First-principles data

formula & space group & system & functional & result \\
\hline
CdCu3SnSiO8 & R3m & -3% biaxial strain in the (0001) plane & HSE & max. atomic spin moment ms 0.744 μB \\
MnSb2F12 & - & free-standing 2D crystal, -0.75% uniaxial strain in its plane, at right angles to a shortest lattice vector & HSE03 & max. atomic spin moment ms 4.286 μB \\
jimboite (Mn3B2O6) & - & - & r²SCAN & max. atomic spin moment ms 4.570 μB \\
MnBi2Se2Te2 & - & free-standing 2D crystal & HSE & max. atomic spin moment ms 4.461 μB \\
Gd3Os2Ge3 & Cmcm & - & PBE+U & max. atomic spin moment ms 6.920 μB \\
Gd2EuPd9As6 & C2/m & - & PBE+U & max. atomic spin moment ms 6.910 μB \\
Eu3Pd6Ge2 & Im-3m & - & PBE+U & max. atomic spin moment ms 6.740 μB \\
Ca2VSeO6 & I4/m & - & PBE+U & max. atomic spin moment ms 0.970 μB \\
Ca2MnF6 & Cmce & - & r²SCAN & max. atomic spin moment ms 4.580 μB \\
Na3Ag3NiO4 & P63mc & - & PBE+U & max. atomic spin moment ms 1.970 μB \\
Au2VO3 & C2/c & - & PBE+U & max. atomic spin moment ms 0.530 μB \\
CuCrVO4 & Imma & - & r²SCAN & max. atomic spin moment ms 3.580 μB \\
FeV3O7 & R-3 & - & PBE+U & max. atomic spin moment ms 4.210 μB \\
Mn6AgCu2O12 & P-3 & - & PBE+U & max. atomic spin moment ms 3.850 μB \\
MnHfO3 & R3c & +1.5% biaxial strain in the (0001) plane, other dimensions held & PBEsol+U & max. atomic spin moment ms 4.604 μB \\
Ni4ZnO5 & Immm & +3% biaxial strain in the (001) plane, other dimensions held & GGA-PBE & max. atomic spin moment ms 1.587 μB; E_strain 18.92 meV per atom; avg. in-plane stress (+ = tension) 10.46 GPa \\
Y4VGa12 & Im-3m & - & GGA-PBE & max. atomic spin moment ms 0.000 μB \\
Fe5GaC2 & I4/mcm & - & GGA-PBE & max. atomic spin moment ms 1.970 μB \\
Na4Mn4PAs3 & P4mm & - & GGA-PBE & max. atomic spin moment ms 3.276 μB \\
Cd4Mn2Se3Te3 & Pm & - & GGA-PBE & max. atomic spin moment ms 4.313 μB \\
Ti2Fe12P7 & P-6 & - & GGA-PBE & max. atomic spin moment ms 1.100 μB \\
PrBi2O4I & P4/mmm & at 12 GPa & PBE+U & max. atomic spin moment ms 1.905 μB \\
MgFeO2 & Pmmm & -0.5% biaxial strain in the (001) plane & GGA-PBEsol & max. atomic spin moment ms 3.368 μB \\
GeV4O7 & P6_3 & - & r²SCAN & max. atomic spin moment ms 2.410 μB \\